DFT results

1. SbSeCl (P21/m), sheet, 2 layers: PBEsol+D3(BJ) ionization potential (IP) 6.01 eV
2. hexagonal Sc2PBi (No. 194), substitutional Sb on the Bi site (SbBi), 1 out of 8: vdW-DF2 (remark: doubtful: it includes the strain energy of another functional's geometry) ΔE_sub -0.54 eV
3. tetragonal Y4Rh3Pd (No. 123), neutral antisite Pd on the Rh sublattice (PdRh) (site 2 of 3), 32-atom cell, μ_i = μ_i(pure element): PBEsol defect formation enthalpy ΔH_f -0.12 eV
4. rhombohedral CaScS2 (No. 166): TASK D(E) averaged from about 0.4 eV below to about 0.4 eV above E_F 0.408 states/eV per atom
5. rhombohedral calcium hafnate (No. 148): r2SCAN V/N 13.5 A^3/atom
6. AlB3P2As2 (P3m1), neutral As vacancy (4-fold site), 32-atom cell, from the pure elements: PBEsol+D3(BJ) (remark: doubtful: it includes the strain energy of another functional's geometry) defect formation enthalpy ΔH_f 0.28 eV
7. tetragonal TiW2 (No. 139): MVS D(E) averaged from about 0.2 eV below to about 0.2 eV above E_F 0.963 states/eV per atom, ⟨v_F⟩ 4.253 10⁵ m/s
8. CdZn5SeTe5 (Cm), neutral Cd-on-Zn antisite (site 3 of 5), 36-atom cell: HSE06 calculated maximum gap around the Fermi energy 1.788 eV, calculated energy of the lowest unoccupied state relative to the highest occupied state 1.788 eV
9. orthorhombic GaAl4PSb4 (No. 44): r2SCAN calculated minimum direct band gap 0.792 eV
10. Rb2NiSb2, (100) slab, ~7 Å thick, indexed on the ordered crystal's axes, outermost Sb replaced by As: LDA ionization potential (IP) 2.09 eV
11. tetragonal Ag3Sn(100) (No. 139), film thickness 4.2 Å: r2SCAN (remark: doubtful: the k-mesh, or the interpolation on it, may be too coarse) D(E) averaged from about 0.2 eV below to about 0.2 eV above E_F 0.468 states/eV per atom
12. KTcO3 (P21/m), (001) surface, 6.5 Å film: BEEF-vdW ionization potential (IP) 3.90 eV
13. HfSHBr (R3m), sheet, 1 layer: HSE06+D3 (remark: doubtful) ionization potential (IP) 7.21 eV
14. monoclinic Zr7TaC4N4 (No. 6), substitutional Hf on the Zr site (HfZr) (site 3 of 7), 1 out of 21: optPBE-vdW D(E) averaged from about 0.4 eV below to about 0.4 eV above E_F 0.316 states/eV per atom
15. tetragonal LiNi2P2 (No. 139), substitutional Mg on the Li site (MgLi), 1 out of 5: PET-MAD-S 1.6 (machine-learned potential) ΔE_sub 0.26 eV
16. Y2V2O7 (C2/m): r²SCAN0 calculated maximum gap around the Fermi energy 2.462 eV, calculated energy of the lowest unoccupied state relative to the highest occupied state 1.879 eV, max. atomic spin moment m_s 0.907 μ_B
17. MgSO4 (I41/amd), (110) surface, 11.6 Å film: HSE06 ionization potential (IP) 9.25 eV
18. orthorhombic Ti3Ir2NiInAl2(010) (No. 38), film thickness 6.2 Å: HSE06 workfunction 4.41 eV
19. BaLaTe2 (R-3m), (11-20) surface, 4.6 Å film: MACE-MPA-0 (machine-learned potential) surface formation energy 0.45 J/m²
20. orthorhombic CuAlSSe (No. 24): r2SCAN a 5.434 Å, unit cell dimension b 5.445 Å, unit-cell edge length c 10.77 Å
21. monoclinic ScZrCoSi2(001) (No. 12), film thickness 8.2 Å: PBEsol surface formation energy 2.27 J/m²
22. tetragonal LaYO2Te(100) (No. 107), film thickness 4.0 Å: r2SCAN ⟨d_NN⟩ 2.365 Å, film thickness t from the outermost nuclear positions 3.633 Å, shortest interatomic distance d_min 2.108 Å
23. La2Sn2O7 (Fd-3m), Rh substituting for Sn, 1 in 8: r2SCAN calculated energy of the lowest unoccupied state relative to the highest occupied state 0.345 eV
24. tetragonal Sr2MgRhO6 (No. 87): r2SCAN (remark: not the ground state) net magnetization 0.30 μB/atom